Simulation summary

crystal, symmetry, theory, result, experiment
InTaF6, "R-3, #148", r²SCAN, calculated density 5.23 g/cm^3; cohesive energy Ec 5.09 eV per atom, -
CaAuZn2Al4, "P4/mmm, #123", r²SCAN, calculated density 5.25 g/cm^3; formation energy ΔEcp relative to the most competing phases 23 meV/atom; cohesive energy Ec 3.22 eV per atom; electronic density of states at the Fermi level N(EF) 0.30 per eV per atom, -
B2SeS2, "P1, #1", r²SCAN+rVV10, calculated density 2.48 g/cm^3; cohesive energy Ec 4.64 eV per atom, -
Rb3NiO3, "Imm2, #44", r²SCAN, calculated density 3.70 g/cm^3; formation energy ΔEcp relative to the most competing phases 46 meV/atom; cohesive energy Ec 3.45 eV per atom, -
zirconium molybdate, "P-3m1, #164", r²SCAN, calculated density 3.71 g/cm^3; formation energy ΔEcp relative to the most competing phases 6 meV/atom; cohesive energy Ec 6.14 eV per atom, ZrMo2O8 (phase not stated): density 3.9 g/cm³
schafarzikite (FeSb2O4), -, r²SCAN+U, calculated density 5.39 g/cm^3; formation energy ΔEcp relative to the most competing phases -15 meV/atom, "density 5.53 g/cm³ (schafarzikite, single crystal)"
Mg3Au, "Pm-3m, #221", GGA-PBEsol, calculated density 5.97 g/cm^3; electronic density of states at the Fermi level N(EF) 0.34 per eV per atom, -
tantalum ditelluride, "R3m, #160", rev-vdW-DF2, calculated density 9.02 g/cm^3; formation energy ΔEcp relative to the most competing phases 38 meV/atom; electronic density of states at the Fermi level N(EF) 1.05 per eV per atom, "TaTe2 (monoclinic, C2/m): density 9.4 g/cm³ (298 K)"